First-principles data

[r2SCAN+rVV10 with HSE06 band edges] Fm-3m PbS(100) on P212121 As2O5(100) (remark: this method missed its lab check): CBO (PbS relative to As2O5) = -0.36 eV
[r2SCAN+rVV10 with HSE06 band edges] PbSe(100)/orthorhombic perovskite BaTiO3(100) stack (remark: this method missed its lab check): CBO (PbSe relative to BaTiO3) = -0.59 eV